Calculated properties

According to PBEsol, tetragonal Mn2GaAl2Ge in P4mm has a magnetic moment per atom of 0.6 μB/atom.
According to PBE, tetragonal Mg2HgSeTe2 in I-4m2 (+2.4% biaxial strain in the (001) plane) (remark: without LO-TO splitting) has a highest Γ-point phonon frequency of 255 1/cm.
At the PBE level, PbSrHf2O6 in Pmm2 (remark: without LO-TO splitting) shows a highest Γ-point phonon frequency of 734 1/cm.
At the PBEsol level, hexagonal RhCu in P-6m2 (remark: without LO-TO splitting) shows a highest Γ-point phonon frequency of 265 1/cm.
According to PBE, a 2D form of WSSe (+0.75% biaxial strain in its plane) has a lowest zone-centre optic mode frequency (negative when imaginary) of 185.4 1/cm.
At the EAM (force field) level, hexagonal WAl5 in P6_322 (+1.6% uniaxial strain along [0001]) shows a volume per atom of 17 Å3/atom.
According to PBE, Ge13Si3 in Cm (-1% uniaxial strain along [010]) has a volume per atom of 23 Å3/atom.
According to rVV10, monoclinic ordered SnS0.25Se0.75 in Cc (remark: doubtful: the k-mesh, or the interpolation on it, may be too coarse) has a density of 5.562 g/cm3, a mean nearest-neighbor separation of 2.937 Å, a unit-cell edge length a of 8.505 Å, a lattice parameter b of 24.45 Å, a c of 6.027 Å and an angle between the a and c axes of the conventional cell of 134.9 degrees.